| formula | symmetry | functional | volume [Å³ per atom] |
|---|---|---|---|
| Ti3Cu4SiGe | P-62c | r2SCAN | 14 |